First-principles data

| Formula | Symmetry | Case | Method | Result |
|---|---|---|---|---|
| BaSrGe3 | C2/c | Sn on the Ge site (Sn_Ge) (site 2 of 3), 1/18 substitution | HSE06 | density of states within about 0.4 eV of the Fermi energy 0.382 states/eV per atom |
| Zr5Te4 | I4/m | Re on the Zr site (Re_Zr) (12-fold site), 1/15 substitution | r²SCAN+rVV10 | density of states within about 0.4 eV of the Fermi energy 0.575 states/eV per atom |
| fluorite-type PtSn2 | Fm-3m | Fe on the Sn site (Fe_Sn), 1/16 substitution | PBEsol | density of states within about 0.4 eV of the Fermi energy 0.413 states/eV per atom; spin polarization near E_F -17.83 %; net magnetic moment of the simulation cell (spin only) 3.584 Bohr magnetons; largest atomic spin magnetic moment 3.141 Bohr magnetons |
| RuIr3 | I4/mmm | Pt on the Ir site (Pt_Ir) (site 2 of 2), 1/24 substitution | HSE03 | density of states within about 0.4 eV of the Fermi energy 0.724 states/eV per atom |
| La2Au4Ga3Si | C222 | Cu on the Au site (Cu_Au) (site 1 of 3), 1/12 substitution | HISS | density of states within about 0.4 eV of the Fermi energy 0.383 states/eV per atom |
| BaMg6Ag4 | P-6m2 | - | r²SCAN+SOC | density of states within about 0.4 eV of the Fermi energy 0.513 states/eV per atom |
| Hf4AuSiC2 | Amm2 | - | r²SCAN+D3(BJ)-ATM | density of states within about 0.4 eV of the Fermi energy 0.423 states/eV per atom |
| δ-MoN | P63mc | Li substituting for Mo (site 1 of 2), 1 in 16 | PBEsol | density of states within about 0.4 eV of the Fermi energy 0.426 states/eV per atom |